DFT results

Task: estimate the r²SCAN result for a neutral H interstitial in Mo3B2 [P4/mbm] (30-atom cell, B-rich).
Answer: E<sub>f</sub> 1.00 eV

Task: estimate the PET-OMAD-S (machine-learned potential) result for PbSi3C3Sn [Pm].
Answer: maximum zone-centre vibrational frequency of the computational cell 868.6 cm⁻¹

Task: estimate the revPBE result for TaNbO5 [P2/m].
Answer: heat of formation -2.59 eV atom⁻¹

Task: estimate the PBE result for a neutral indium vacancy (V<sub>In</sub>) (next to 4 P) in In<sub>3</sub>P<sub>2</sub>As [No. 156] (24-atom supercell, referenced to the pure elements) (remark: doubtful).
Answer: E<sub>f</sub> 3.94 eV